Calculated properties

Within r²SCAN, Au2N4TeSe [#2] (P-1 ordering, 100% unlike pairs) (remark: doubtful: it includes the strain energy of another functional's geometry) is found to have an energy relative to the P1 order of 1.016 meV/atom.